Computed values

At the r2SCAN ΔSCF level, an O atom (neighbours In at 2.05 Å (which has 4 O), In at 2.15 Å (5 O), In at 2.27 Å (5 O); 2.35 Å from the defect) at an O vacancy (charge +2; the missing O was bonded to 2 In and 2 Zn; nearest metals Zn at 2.2 Å, In at 2.5 Å, Zn at 2.6 Å, In at 2.6 Å and Zn at 3.3 Å) in amorphous In-Zn oxide (In:Zn = 1:2) (remark: not checked against measurements; a learned potential made the glass; without the cell's charged background, about 0.2 eV higher per unit of positive charge) shows an O 1s binding energy relative to the average for oxygen in the defect-free film of 0.00 eV.

At the HSE06 ΔSCF on r2SCAN geometries level, a gallium dopant on an aluminum site adjacent to a hafnium dopant on an aluminum site (Ga(Al)–Hf(Al)) in corundum (Al2O3) (charge -1, atom: O with 2 Al at 1.77 to 1.78 Å and 1 Hf at 2.03 Å, 2.0 Å from the defect) (remark: such values missed their lab check) shows a binding-energy shift of the O 1s photoemission peak from its position in the defect-free material of -1.61 eV.

According to PBEsol ΔSCF on r2SCAN+rVV10 geometries, an O atom (in a molecule with no bond to the surface; bonded to C; accepting an H bond from N) of intact adsorbed EtCOOH on β-Si3N4(0001) with 6.0 NH2 and 6.0 NH per nm² (coverage 0.67 per nm²) (remark: not checked against measurements) has an O 1s BE shift from gas-phase EtCO2H O bonded to C of -2.41 eV.

At the r2SCAN ΔSCF level, a magnesium dopant on a titanium site adjacent to the hydrogen interstitial (Mg(Ti)–H(i)) in rutile TiO2 (charge -1, atom: O with 1 H at 0.98 Å, 1 Mg at 2.07 Å and 2 Ti at 2.09 Å, 1.0 Å from the defect) (remark: such values missed their lab check) shows a binding-energy shift of the O 1s photoemission peak from its position in the defect-free material of 1.53 eV, an O 1s BE shift due to initial-state effects, relative to the perfect lattice of 0.39 eV and a screening contribution to the O 1s binding-energy shift with respect to the pristine crystal of 1.14 eV.

According to HSE06 ΔSCF on r2SCAN geometries, an O atom (neighbours Zn at 2.01 Å (which has 5 O), Zn at 2.07 Å (4 O), In at 2.11 Å (5 O), Zn at 2.13 Å (5 O)) in amorphous InGaZnO_x (In/Ga/Zn molar ratio 3/1/1) (defect-free, quenched sample 8) (remark: not checked against measurements; a learned potential made the glass) has an O 1s binding energy relative to the average for oxygen in the defect-free film of -0.45 eV.

At the HSE06 ΔSCF level, an O atom (bonded to 3 Al at 1.77 to 1.97 Å; 2.3 Å from the defect's centre; 5.2 Å into the amorphous Al2O3 from the interface) at an O vacancy (charge +2; 6.7 Å into the amorphous Al2O3 from the interface) in a stack of Al2O3/Si(001) interface (remark: atoms' shifts narrowly missed their lab check; one small model of the interface; includes a wider rearrangement of the stack; atoms move off their sites) shows an O 1s chemical shift relative to the same atom in the absence of the defect of 0.72 eV.

At the r2SCAN ΔSCF level, an O atom (neighbours Zn at 1.98 Å (which has 4 O), Zn at 2.02 Å (4 O), Zn at 2.10 Å (3 O), Zn at 2.16 Å (4 O), Zn at 2.30 Å (4 O); 2.86 Å from the defect) at an O vacancy (charge 0; the missing O was bonded to 4 Zn; nearest metals Zn at 1.5 Å, Zn at 1.5 Å, Zn at 1.9 Å, Zn at 2.4 Å and Zn at 3.4 Å) in a-Ga-Zn-O (cation ratio Ga:Zn = 1:5) (remark: not checked against measurements; a learned potential made the glass) shows an O 1s binding energy relative to the average for oxygen in the defect-free film of -0.23 eV.

According to r2SCAN ΔSCF, an O atom (neighbours Ga at 1.87 Å (which has 4 O), Ga at 1.87 Å (4 O), Zn at 1.92 Å (4 O); 3.9 Å from the defect) at an O vacancy (charge 0; the missing O was bonded to 3 Ga; nearest metals Ga at 1.4 Å, Ga at 2.2 Å, Ga at 2.8 Å, Zn at 3.3 Å and Ga at 3.3 Å) in amorphous Ga-Zn oxide (Ga:Zn = 2:1) (remark: not checked against measurements; a learned potential made the glass) has an O 1s binding energy relative to the average for oxygen in the defect-free film of 0.68 eV.

At the r2SCAN ΔSCF on HSE06 geometries level, an O atom (bonded to 1 H at 0.97 Å and 3 Ga at 2.04 to 2.17 Å; bonded to the added H; 0.7 Å into the β-Ga2O3 from the interface) at interstitial H (charge +1; 0.1 Å into the amorphous Al2O3 from the interface) in a stack of amorphous Al2O3 on (-201) β-Ga2O3 (remark: atoms' shifts narrowly missed their lab check; one small model of the interface; the glass has partly ordered) shows an O 1s chemical shift relative to the same atom in the absence of the defect of 2.62 eV.

According to HSE06 ΔSCF on r2SCAN geometries, an O atom (neighbours Ga at 1.84 Å (which has 4 O), Ga at 1.86 Å (4 O), Ga at 1.98 Å (3 O); 2.16 Å from the defect) at an O vacancy (charge 0; the missing O was bonded to 3 Ga; nearest metals Ga at 1.4 Å, Ga at 1.6 Å, Ga at 2.3 Å, Ga at 3.1 Å and Ga at 3.6 Å) in amorphous Ga2O3 (a-Ga2O3) (remark: not checked against measurements; a learned potential made the glass) has an O 1s binding energy relative to the average for oxygen in the defect-free film of 0.78 eV.

According to r2SCAN ΔSCF on HSE06 geometries, an O atom (bonded to 3 Hf at 2.04 to 2.11 Å; 3.1 Å from the defect's centre; 2.1 Å into the amorphous HfO2 from the interface) at interstitial H (charge -1; 5.2 Å into the amorphous HfO2 from the interface) in a stack of a-HfO2/a-SiO2 stack (remark: atoms' shifts narrowly missed their lab check; one small model of the interface; includes a wider rearrangement of the stack) has a ΔEB(O 1s) referenced to the average line position inside the a-HfO2 layer without the defect of -0.26 eV.

According to HSE06 ΔSCF on r2SCAN geometries, an O atom (neighbours Ga at 1.94 Å (which has 3 O), Zn at 1.95 Å (4 O), In at 2.04 Å (5 O); 2.61 Å from the defect) at an O vacancy with one H 2.1 Å away (charge -1; as H on metal; the missing O was bonded to 2 Ga and 1 Zn; the metals nearest to the vacant site are Ga at 1.4 Å, Ga at 1.4 Å, Zn at 1.9 Å, Ga at 3.8 Å and In at 3.8 Å) in amorphous InGaZnO4 of low density (5.24 g/cm³) (remark: not checked against measurements; a learned potential made the glass; metals trap two of the electrons, and in HSE06 such forms are almost never as stable as charge +1; without the cell's charged background, about 0.2 eV higher per unit of positive charge) has an O 1s binding energy relative to the average for oxygen in the defect-free film of -0.50 eV.